DFT results

At the r2SCAN shifted to the HSE06 gap level, Li5NbO5 [C2/c] shows a refractive index at 589 nm for light polarized along b of 1.81, an index of refraction along a at a wavelength of 589 nm of 1.85 and a n(589 nm, E ⊥ ab) of 1.86.
At the r2SCAN shifted to the HSE06 gap level, Y2CuO4 [I4/mmm] shows a n_⊥c (λ = 589 nm) of 2.54 and an index of refraction for c-polarized light (589 nm) of 1.92.